First-principles data

r²SCAN+rVV10 gives a (100)-oriented surface of LaNiGeN in P4/nmm, no. 129 (7.6-Å-thick slab) an electron work function of 2.92 eV. r2SCAN meta-GGA predicts that a (110)-oriented surface of Ta-Nb-Cr-Fe compound TaNbCrFe in P4mm, no. 99 (4.3-Å-thick slab) has a D(E) averaged from about 0.2 eV below to about 0.2 eV above E_F of 0.955 states/eV per atom, a spin polarization near the Fermi level of -26.97 % and a highest spin moment of any atom of 2.355 μB. DFT-LDA predicts that Ga_{Ir}^× (site 3 of 3) in Ca-Ir-Zn-Ga compound Ca2Ir4ZnGa3 in P-4m2, no. 115 (30-atom host supercell, chemical potentials taken from the elemental phases) (remark: doubtful: it includes the strain energy of another functional's geometry) has a ΔE_f of 0.23 eV. rVV10 predicts that a two-dimensional (2D) nanosheet of ZrS2 (zirconium disulfide) in R-3m, no. 166 (2-layer stack) has an electron effective mass m* of 0.50 m_0. HSE06 hybrid DFT gives a (11-20)-oriented surface of Hf4Sb2AsP in P-3m1, no. 164 (9.5-Å-thick slab) a D(E) averaged from about 0.2 eV below to about 0.2 eV above E_F of 0.249 states/eV per atom. DFT (PBEsol) gives the (100) surface of Cs2SnBr4I2 in I4/mmm (7.9 Å film) a VBM depth below vacuum of 6.34 eV. MACE-MPA-0 (machine-learned potential) predicts that In6AlGa3P4As6 in Pm, no. 6 has a formation enthalpy of -0.27 eV/atom. HSE06 hybrid DFT predicts that a (110)-oriented film of Mn-Au-Cu compound MnAu8Cu2 (about 8 Å thick, orientation given in the ordered crystal's axes, with palladium in place of the outermost gold) has a D(E) averaged from about 0.2 eV below to about 0.2 eV above E_F of 0.212 states/eV per atom.